Computed values

the gas-phase reaction AlF3(AsH3) → AlF3 + AsH3 by PBE0-D3(BJ) => Al-L bond length in the reactant (L = leaving ligand, bound through As) 2.586 angstrom, total Wiberg-Mayer bond order to the leaving ligand 0.48, relaxed stretching force constant of the bond being broken 64 N/m, net Bader charge on the leaving group in the reactant 0.08 e, electronic dissociation energy to unrelaxed fragments 106 kJ/mol